DFT results

At the r2SCAN level, monoclinic WTa6 [No. 12] shows a mean atoms-in-molecules (AIM) charge on Ta of 0.15 e and a mean atoms-in-molecules (AIM) charge on W of -0.87 e.
At the r2SCAN+rVV10 level, monoclinic Na2(HPO3F)2·5H2O [No. 15] shows a mean atoms-in-molecules (AIM) charge on Na of 0.90 e, a mean atoms-in-molecules (AIM) charge on H of 0.63 e, a mean atoms-in-molecules (AIM) charge on P of 3.88 e, a mean atoms-in-molecules (AIM) charge on O of -1.40 e and a mean atoms-in-molecules (AIM) charge on F of -0.84 e.
At the r2SCAN level, orthorhombic Cr2Zr4Ge5 [No. 72] shows a mean atoms-in-molecules (AIM) charge on Zr of 1.36 e, a mean atoms-in-molecules (AIM) charge on Cr of 0.57 e and a mean atoms-in-molecules (AIM) charge on Ge of -1.31 e.
According to r2SCAN, monoclinic CuY3Se2 [No. 12] has a mean atoms-in-molecules (AIM) charge on Y of 1.69 e, a mean atoms-in-molecules (AIM) charge on Cu of -1.92 e and a mean atoms-in-molecules (AIM) charge on Se of -1.57 e.
According to r2SCAN+rVV10, rhombohedral Bi2PtSe [No. 166] has a mean atoms-in-molecules (AIM) charge on Pt of -0.94 e, a mean atoms-in-molecules (AIM) charge on Bi of 0.82 e and a mean atoms-in-molecules (AIM) charge on Se of -0.70 e.
According to r2SCAN+rVV10, monoclinic C6H16F4N2Si [No. 4] has a mean atoms-in-molecules (AIM) charge on N of -1.21 e, a mean atoms-in-molecules (AIM) charge on H of 0.06 e, a mean atoms-in-molecules (AIM) charge on Si of 3.33 e, a mean atoms-in-molecules (AIM) charge on C of 0.28 e and a mean atoms-in-molecules (AIM) charge on F of -0.88 e.
According to r2SCAN, tetragonal Ru2MgCaGe2 [No. 99] has a mean atoms-in-molecules (AIM) charge on Ca of 1.36 e, a mean atoms-in-molecules (AIM) charge on Mg of 1.53 e, a mean atoms-in-molecules (AIM) charge on Ru of -0.79 e and a mean atoms-in-molecules (AIM) charge on Ge of -0.66 e.
According to r2SCAN, Mg4Ir3Zn [I4/mmm] has a mean atoms-in-molecules (AIM) charge on Mg of 1.61 e, a mean atoms-in-molecules (AIM) charge on Ir of -1.98 e and a mean atoms-in-molecules (AIM) charge on Zn of -0.49 e.
According to r2SCAN, tetragonal Ir5WTa4 [No. 123] has a mean atoms-in-molecules (AIM) charge on Ta of 1.27 e, a mean atoms-in-molecules (AIM) charge on W of 0.96 e and a mean atoms-in-molecules (AIM) charge on Ir of -1.21 e.
According to r2SCAN, trigonal Sn2AuPd2 [No. 156] has a mean atoms-in-molecules (AIM) charge on Pd of -0.44 e, a mean atoms-in-molecules (AIM) charge on Au of -0.51 e and a mean atoms-in-molecules (AIM) charge on Sn of 0.70 e.
According to r2SCAN, orthorhombic RuAsP [No. 31] has a mean atoms-in-molecules (AIM) charge on Ru of 0.11 e, a mean atoms-in-molecules (AIM) charge on As of 0.00 e and a mean atoms-in-molecules (AIM) charge on P of -0.11 e.
According to r2SCAN, tetragonal GaZn2Au4Sr2 [No. 139] has a mean atoms-in-molecules (AIM) charge on Sr of 1.44 e, a mean atoms-in-molecules (AIM) charge on Au of -0.91 e, a mean atoms-in-molecules (AIM) charge on Zn of 0.20 e and a mean atoms-in-molecules (AIM) charge on Ga of 0.35 e.
At the r2SCAN level, Hf15SiO32 [P1] shows a mean atoms-in-molecules (AIM) charge on Hf of 2.73 e, a mean atoms-in-molecules (AIM) charge on Si of 3.27 e and a mean atoms-in-molecules (AIM) charge on O of -1.38 e.
At the r2SCAN+U level, monoclinic Mn3O10Se3 [No. 12] shows a mean atoms-in-molecules (AIM) charge on Mn of 1.78 e, a mean atoms-in-molecules (AIM) charge on Se of 2.10 e and a mean atoms-in-molecules (AIM) charge on O of -1.16 e.
At the r2SCAN+rVV10 level, orthorhombic SnY2As [No. 63] shows a mean atoms-in-molecules (AIM) charge on Y of 1.67 e, a mean atoms-in-molecules (AIM) charge on Sn of -1.43 e and a mean atoms-in-molecules (AIM) charge on As of -1.92 e.
At the r2SCAN+U level, Mg2Cr2O7 [P-1] shows a mean atoms-in-molecules (AIM) charge on Mg of 1.77 e, a mean atoms-in-molecules (AIM) charge on Cr of 2.13 e and a mean atoms-in-molecules (AIM) charge on O of -1.11 e.
At the r2SCAN level, PdPtZnAl [F-43m] shows a mean atoms-in-molecules (AIM) charge on Pd of -0.86 e, a mean atoms-in-molecules (AIM) charge on Pt of -1.74 e, a mean atoms-in-molecules (AIM) charge on Zn of 0.58 e and a mean atoms-in-molecules (AIM) charge on Al of 2.02 e.
At the r2SCAN level, Li5YS4 [Immm] shows a mean atoms-in-molecules (AIM) charge on Li of 0.89 e, a mean atoms-in-molecules (AIM) charge on Y of 2.01 e and a mean atoms-in-molecules (AIM) charge on S of -1.61 e.
According to r2SCAN, tetragonal Cu4Zr2As5 [No. 139] has a mean atoms-in-molecules (AIM) charge on Zr of 1.68 e, a mean atoms-in-molecules (AIM) charge on Cu of 0.20 e and a mean atoms-in-molecules (AIM) charge on As of -0.83 e.
At the r2SCAN+rVV10 level, monoclinic C14H16N2S2 [No. 14] shows a mean atoms-in-molecules (AIM) charge on C of 0.07 e, a mean atoms-in-molecules (AIM) charge on H of 0.06 e, a mean atoms-in-molecules (AIM) charge on N of -1.26 e and a mean atoms-in-molecules (AIM) charge on S of 0.26 e.
At the r2SCAN level, monoclinic V2Bi4O11 [No. 13] shows a mean atoms-in-molecules (AIM) charge on Bi of 2.02 e, a mean atoms-in-molecules (AIM) charge on V of 2.26 e and a mean atoms-in-molecules (AIM) charge on O of -1.14 e.
According to r2SCAN, tetragonal CuPt12Fe3 [No. 123] has a mean atoms-in-molecules (AIM) charge on Fe of 1.06 e, a mean atoms-in-molecules (AIM) charge on Pt of -0.30 e and a mean atoms-in-molecules (AIM) charge on Cu of 0.48 e.
According to r2SCAN, tetragonal Rh4YP2 [No. 136] has a mean atoms-in-molecules (AIM) charge on Y of 1.80 e, a mean atoms-in-molecules (AIM) charge on Rh of -0.27 e and a mean atoms-in-molecules (AIM) charge on P of -0.36 e.
According to r2SCAN, trigonal Zn2FrF6 [No. 162] has a mean atoms-in-molecules (AIM) charge on Fr of 0.97 e, a mean atoms-in-molecules (AIM) charge on Zn of 1.63 e and a mean atoms-in-molecules (AIM) charge on F of -0.70 e.